First-principles data

compound; symmetry; case; functional; remark; valence band maximum below the vacuum level [eV]; observed
Ga2SeS; -; neutral S vacancy in a sheet, 36-atom cell; rev-vdW-DF2; doubtful; 5.82; -
As4In5P; I-4m2; (100) face, d_slab = 4.3 Å; r²SCAN; -; 5.37; -
Pb6S5Se; P-3m1; (10-10) face, d_slab = 11.1 Å; GGA-PBE; -; 4.87; -
TiSn2S6; C2/m; sheet, 1 layer; GGA-PBEsol; -; 6.36; -
cinnabar-type CdTe; -; (10-10) face, d_slab = 17.0 Å; r²SCAN; -; 4.86; CdTe (F-43m): ionisation energy = 5.7 eV
SSeSn2; -; sheet; DFT-LDA; -; 4.44; -
As2CaZn2; P-3m1; (11-20) face, d_slab = 4.2 Å; PBE+D3; -; 4.71; -
scheelite-type AsO4Y; -; (001) face, d_slab = 8.4 Å; GGA-PBEsol; -; 7.41; -
BiNa3; -; (10-10) film, thickness ≈ 9 Å, Li substituted for the outermost Na; DFT-LDA; -; 3.25; -
alpha-O3Rh2; -; (0001) face, d_slab = 18.7 Å; r2SCAN+D3(BJ); -; 5.09; -
cotunnite-type BaI2; -; (010) face, d_slab = 5.4 Å; optB88-vdW; -; 6.66; -
GeSiSn2; C2/m; (110) face, H-terminated 12.2 Å slab; revPBE; -; 4.57; -
GeO4Si; C2; (100) face, d_slab = 4.2 Å; RPBE; -; 8.03; -
β-NaS; -; (11-20) face, d_slab = 11.3 Å; DFT-LDA; -; 4.06; -
S3Se2Zn5; R3m; (11-20) face, d_slab = 5.9 Å; GGA-PBE; -; 5.98; -
Al3AsP2; Pmn21; (100) face, d_slab = 9.9 Å; RPBE; -; 5.53; -
Bi3SbTe6; Cm; sheet, 1 layer; PBE+D3(BJ); -; 5.23; -
SrHBr; P4/nmm; (100) surface, 6.3 Å film; HSE06@PBE; -; 6.02; -
HgMnSSe; P3m1; (11-20) face, d_slab = 8.3 Å; GGA-PBE; -; 4.98; -
MgO2Zn; P4/mmm; (110) face, d_slab = 17.0 Å; PBEsol+D3(BJ); -; 4.39; -
chalcopyrite MgN2Si; -; (110) face, d_slab = 6.5 Å; GGA-PBE; -; 5.21; -
chalcopyrite CuGaSe2; -; (110) face, d_slab = 6.0 Å; rev-vdW-DF2; -; 5.38; -
CdGeI4; Pm; sheet, 2 layers; HSE06@PBE; doubtful: the step to a band edge, which was taken from another method's bands, may not hold here; 6.32; -
AlGaInP3; P3m1; (11-20) face, d_slab = 4.0 Å; GGA-PBE; -; 5.57; -
BN; P-6m2; sheet, 4-layer; rev-vdW-DF2; doubtful; 6.04; -
Ca2ClN; R-3m; (11-20) face, d_slab = 10.9 Å; HSE06@PBE; -; 3.65; -
Cl3GeRb; P21/m; (100) face, d_slab = 21.9 Å; GGA-PBEsol; -; 5.79; -
Ba2S3; I41md; (110) face, d_slab = 8.3 Å; rSCAN; -; 4.65; -
M-O4TaY; -; (010) face, d_slab = 5.5 Å; GGA-PBE; -; 7.07; -
Ti2N2O; Cmc21; (010) surface, 9.0 Å film; DFT-LDA; -; 4.93; -
CSn; P63mc; (10-10) face, H-terminated 6.2 Å slab; HSEsol; -; 5.18; -
In2SeS; R3m; sheet, 3 layers; PBE+D3(BJ); doubtful; 5.93; -